DFT results

a Mo vacancy near the interface of amorphous HfO2 on monolayer MoS2, 3.0 Å into the monolayer MoS2 from interface 1, at a site bonded to 6 S by HSE06+D3(BJ) (remark: one site in one model; includes a wider rearrangement of the stack; the carrier is trapped on other atoms nearby; not converged with the cell's size; this method missed its lab check; includes rebonding) -> Franck–Condon level for the +1 → 0 charge change, measured up from the VBM of monolayer MoS₂ 1.52 eV, reorganization energy in the final charge state, q = +1 → 0 0.15 eV, configuration-coordinate difference ΔQ between the +1 and 0 charge states 3.1 amu^½ Å